Simulation summary

According to PET-MAD, on structures that it relaxed and DFT didn't, the tetragonal Ni8Pt8B(111) surface in I4/mmm, #139 (remark: on the B side of (111), O next to B, H to B and Pt) has an energy barrier for H2O(ads) dissociation from a machine learning force field (MLFF), with structures optimised by the same model of 0.38 eV and an energy of the H2O dissociation transition state, optimised and evaluated with a machine-learned interatomic potential of -0.30 eV.